{"compound": "wurtzite BeO", "space_group": "P6_3mc", "system": "Li_{Be}-H_{i} associate, Cs geometry, charge q = 0", "method": "PBEsol at r²SCAN's lattice", "H–O bond length at the defect [Å]": 0.993, "H···A distance (A = nearest acceptor faced by the defect H, here O) [Å]": 1.836, "Li–H bond length at the defect [Å]": 1.678}
{"compound": "rutile SnO2", "space_group": "P42/mnm", "system": "Ga on Sn's site next to interstitial H, charge 0, Cs symmetry", "method": "r2SCAN", "H–O bond length at the defect [Å]": 0.983, "H···A distance (A = nearest acceptor faced by the defect H, here O) [Å]": 2.142, "net spin magnetic moment [μ_B]": 0}
{"compound": "alpha-quartz GeO2", "space_group": "P3_121", "system": "Hf_{Ge}-H_{i} associate, charge state +1, C1 symmetry", "method": "HSE06 at r²SCAN's lattice", "H–O bond length at the defect [Å]": 1.005, "H···A distance (A = nearest acceptor faced by the defect H, here O) [Å]": 1.635}